First-principles data

With rev-vdW-DF2, we obtain for the band of the antisymmetric N-C stretch of CH3 bonded to N (2 modes per cell) at the reacting site after the step Hf-O-H* + Hf(NMe2)4 → Hf-O-Hf(NMe2)3* + HNMe2 (earlier: HfCl4 binds at O-H and loses Cl as HCl, then H2O replaces the grafted group's Cl with OH, releasing HCl (three times)) on hydroxylated α-cristobalite SiO2(101) (single silanols, 4.9 OH/nm²) (1.6 nm² supercell) (remark: the product may have lower forms) a mean length of the stretching bonds of 1.454 Å.